Simulation summary

Calculations on a Hf2TiCN2(001) slab [I4/mmm] (d_slab = 6.9 Å) with DFT-PBE yield an average nearest-neighbor distance of 2.184 Å, a film thickness measured between the outermost atomic centers of 4.622 Å and a shortest interatomic distance of 2.131 Å.

Calculations on a neutral vacant silicon site in Sc5Si3 [P63/mcm] (calculated in a cell of 32 atoms) with DFT-PBEsol yield an electronic density of states near the Fermi level (within about 0.4 eV) of 0.784 states/eV per atom.